First-principles data

When monoclinic La$_4$AgO$_7$ (#12) is calculated with HSE06, the total magnetic moment per atom is 0.00 Bohr magnetons per atom.
We ran r²SCAN on hexagonal Pd$_6$BeSb$_2$ (#189) and found that its total magnetic moment per atom is 0.00 Bohr magnetons per atom.